1. Rb2KFe2F7 [I4/mmm]: PBE+U magnetic moment 0.0 μB per atom
2. copper manganese tin selenide [Amm2]: PBEsol magnetic moment 0.5 μB per atom
3. AgCa5Ni2 [I4/mcm]: PBE magnetic moment 0.0 μB per atom
4. HfO8Ti2V [P-4m2]: PBEsol magnetic moment 0.1 μB per atom
5. Mn9PbPd2 [Imm2]: PBE magnetic moment 0.0 μB per atom
6. CrCu5F8 [R-3m]: r2SCAN magnetic moment 0.2 μB per atom
7. GdO7RbTa2 [P4/mmm]: PBE+U magnetic moment 0.6 μB per atom
8. Cr2Pb2Te5 [P-3m1]: rVV10 magnetic moment 0.7 μB per atom
9. AlF7FeK2 [Imma]: r2SCAN magnetic moment 0.0 μB per atom
10. AgGd2Ge2 [P4/mbm]: r2SCAN magnetic moment 2.9 μB per atom
11. NbWRh3Co3 [P-4m2]: PBE magnetic moment 0.1 μB per atom
12. TlMnF3 [Pm-3m]: PBEsol (remark: not the ground state) magnetic moment 1.0 μB per atom